Simulation summary

formula & system & theory & remark & result \\
\hline
bilayer of GaSe-type GaInSe2 (Se-Ga-In-Se from the bottom) midway between AbbA BccB and AbbA CaaC stacking & sites lettered from the bottom, anions in capitals & r²SCAN+rVV10 & not checked against measurements & energy relative to AbbA BccB stacking 17.33 meV per unit cell; interlayer spacing between the facing atomic planes 3.338 Å; electrostatic potential step (vacuum above minus below) -484.7 mV \\
bilayer of GaSe-type Ga2SSe (Se-Ga-Ga-S from the bottom) on GaSe-type Ga2SSe (S-Ga-Ga-Se from the bottom) midway between AbbA BccB and AbbA CaaC stacking & sites lettered from the bottom, anions in capitals & DFT-LDA & not checked against measurements & energy relative to AbbA BccB stacking 12.63 meV per unit cell; interlayer spacing between the facing atomic planes 3.270 Å \\
a parallel bilayer of GaS midway between AbbA BccB and AbbA CaaC stacking & at +2% biaxial strain, sites lettered from the bottom, anions in capitals & DFT-LDA & not checked against measurements & energy relative to AbbA BccB stacking 15.43 meV per unit cell; interlayer spacing between the facing atomic planes 3.123 Å \\
a bilayer of GaSe-type In2SSe (S-In-In-Se from the bottom) with its upper layer shifted 7/12 of the cell's long diagonal from AbbA AbbA stacking & sites lettered from the bottom, anions in capitals, AbbA BccB is at 1/3 & r²SCAN+rVV10 & not checked against measurements & energy relative to AbbA BccB stacking 11.57 meV per unit cell; interlayer spacing between the facing atomic planes 3.154 Å; electrostatic potential step (vacuum above minus below) 314.0 mV \\
a parallel bilayer of GaSe midway between AbbA BccB and AbbA CaaC stacking & at +4% biaxial strain, sites lettered from the bottom, anions in capitals & DFT-LDA & not checked against measurements & energy relative to AbbA BccB stacking 20.15 meV per unit cell; interlayer spacing between the facing atomic planes 3.152 Å \\
bilayer of GaSe-type Ga2SSe (S-Ga-Ga-Se from the bottom) on GaSe with its upper layer shifted 5/6 of the cell's long diagonal from AbbA AbbA stacking & sites lettered from the bottom, anions in capitals, strained to a common lattice, AbbA BccB is at 1/3 & r²SCAN+rVV10 & not checked against measurements & energy relative to AbbA BccB stacking 43.19 meV per unit cell; interlayer spacing between the facing atomic planes 3.625 Å; electrostatic potential step (vacuum above minus below) 229.2 mV \\
parallel bilayer of GaSe-type AlSe on GaSe midway between AbbA BccB and AbbA CaaC stacking & sites lettered from the bottom, anions in capitals, strained to a common lattice & r²SCAN+rVV10 & not checked against measurements & energy relative to AbbA BccB stacking 12.77 meV per unit cell; interlayer spacing between the facing atomic planes 3.456 Å; electrostatic potential step (vacuum above minus below) 29.2 mV \\